Computed values

At the r2SCAN+rVV10 level, the (010) surface of CsMgScS3 (Cmcm) shows an ionization potential (semilocal DFT) of 3.47 eV and an EA (semi-local DFT) of 0.97 eV.

At the r2SCAN+U level, magnesium orthovanadate (P4332, No. 212) shows a cell volume per atom of 11.0 Å3/atom.

According to r2SCAN+rVV10, CuLaSe3Sr (Pnma, No. 62) has a cell volume per atom of 24.8 Å3/atom.

According to the study of doping limits (r2SCAN, against HSE06's band edges), AlGa7Li5NaSb2Te12 (P1, No. 1) has a CBM energy minus n-type Fermi-level pinning energy of 0.72 eV, a p-type pinning level E_pin − E_VBM of 0.67 eV and a min(n-type doping limit below CBM, p-type doping limit above VBM) of 0.67 eV.

At the DFT (r2SCAN) level, Hf3NiS6 (P21/m, No. 11) shows a formation enthalpy of -1.62 eV per atom.

According to DFT (r2SCAN), Al8Zr23 (P4/mmm, No. 123) (NSP calculation) has a density of 5.81 g cm⁻³, a cohesive energy of 5.40 eV per atom and a total DOS at the Fermi energy of 0.839 per eV per atom.

According to DFT (r2SCAN), a (100) slab of HfN4Sc5 (C2/m, No. 12) has a surface formation energy of 1.21 J m⁻².

According to DFT (r2SCAN), AsCoGeNi2 (Pnma, No. 62) has a max. atomic moment of 0.81 μ_B, a magnetic polarization J of 0.00 T, an abs(P(EF)) of 0.00 % and a FM stabilisation energy against the most favourable competing order of -7 meV per magnetic atom.

At the DFT (r2SCAN) level, a (10-12) slab of LaNiSb (P63/mmc, No. 194) (NSP calculation) shows a surface formation energy of 0.88 J m⁻².

At the r2SCAN+U level, BaLa2MnO5 (I4/mcm, No. 140) shows a shear elastic modulus of 52 GPa and a Young modulus of 135 GPa.

According to DFT (r2SCAN), HfPd2Zr3 (Fd-3m, No. 227) has a density of 9.06 g cm⁻³, a decomposition energy (negative if stable) of 72 meV atom⁻¹, a cohesive energy of 5.70 eV per atom and a total DOS at the Fermi energy of 1.15 per eV per atom.

At the DFT (r2SCAN) level, Au24Ba11CsTh4Zn8 (P6/mmm, No. 191) shows a magnetization M of 0.00 μB/atom.

At the r2SCAN+rVV10 level, Ca2HgN (Cmcm, No. 63) shows a cell volume per atom of 20.9 Å3/atom.

According to DFT (r2SCAN), interstitial O in Zr3Ga (Pm-3n) has a binding energy of a single interstitial O atom of 4.63 eV, a partial atomic volume of a single added O atom of 12.6 Å³ and a change in the cell's net magnetic moment due to a single oxygen interstitial of -1.65 μ_B.

According to r2SCAN+U, As2O7W (C2, No. 5) has a calculated Eg^dir of 2.94 eV.

At the DFT (r2SCAN) level, C40 TaSi2 (P6422) shows a density of 9.11 g cm⁻³, a decomposition energy (negative if stable) of -104 meV atom⁻¹, a cohesive energy of 6.22 eV per atom and a total DOS at the Fermi energy of 0.31 per eV per atom. In the lab, it shows a density of 9.14 g/cm³ (given as specific gravity).